Simulation summary

compound & symmetry & case & method & remark & formation energy per atom [eV/atom] \\
\hline
Si$_2$CGe & R3m, #160 & - & revPBE & doubtful: it includes the strain energy of another functional's geometry & 0.40 \\
TiSn$_2$Se$_6$ & C2/m, #12 & 2D sheet, 1L nanosheet & PET-MAD-S 1.6 (machine-learned potential) & doubtful: it includes the strain energy of another functional's geometry & -0.66 \\
Ga$_2$Al$_2$As$_3$P & Pm, #6 & - & MACE-MPA-0+D3(BJ) (machine-learned potential) & - & -0.41 \\
BiSbI$_5$Br & - & 2D sheet & MACE-MPA-0 (machine-learned potential) & - & -0.66 \\
LaGaO$_3$ & Imma, #74 & - & PBEsol & - & -2.77 \\
Mg$_2$CdHg$_2$S$_5$ & I-4m2, #119 & - & PBE+D3 & - & -0.91 \\
GaAl$_2$B$_5$N$_8$ & Pm, #6 & - & LDA & doubtful: it includes the strain energy of another functional's geometry & -1.19 \\
TiSnSSe$_3$ & Pm, #6 & - & LDA & doubtful: it includes the strain energy of another functional's geometry & -0.74 \\
NiZnAs$_2$Te$_2$ & Pmn2$_1$, #31 & - & PET-OMat-S (machine-learned potential) & doubtful: it relaxed to a cell whose proportions differ from the given one's by over 8% & -0.08 \\
tetragonal scheelite BiVO$_4$ & I4$_1$/a, #88 & - & PBE & doubtful: it includes the strain energy of another functional's geometry & -1.92 \\
Ag2NiSn & P4/nmm & - & PET-OMat-S (machine-learned potential) & - & -0.03 \\
HfReSi & P-62m, #189 & - & PBEsol & - & -0.83 \\
Sn2S3Te & R-3m & - & PBEsol & - & -0.32 \\
Ti$_3$C$_2$F & P-4m2, #115 & - & r2SCAN & - & -1.04 \\
ordered In$_{0.625}$Ga$_{0.375}$Te & C2, #5 & - & LDA & - & -0.24 \\
ZrGeSi & C2/c & - & PBE & doubtful: it includes the strain energy of another functional's geometry & -0.54 \\
TiRuO$_3$ & R3c, #161 & - & LAK & doubtful: it includes the strain energy of another functional's geometry & -2.34 \\
RbKBaSr$_5$ & Amm2, #38 & - & LDA & - & 0.12 \\
GeBiSbTe4 & - & sheet & PET-MAD-S 1.6 (machine-learned potential) & - & -0.14 \\
CoNi3Ge2Si2 & Pm & - & PBE & - & -0.40 \\
ordered WTe$_{1.5}$S$_{0.5}$ & Cm, #8 & 2D sheet, 1L nanosheet & r2SCAN+rVV10 & - & -0.21 \\
Mg$_2$SnSiN$_4$ & I-4, #82 & - & PW91 & doubtful: it includes the strain energy of another functional's geometry & -0.87 \\
In3TeSeS & #8 & two-dimensional crystal, 1 layer & LDA & doubtful: it includes the strain energy of another functional's geometry & -0.42 \\
In5AlGa2P3Sb5 & Pm & - & r2SCAN+D4 & doubtful: it includes the strain energy of another functional's geometry & -0.23 \\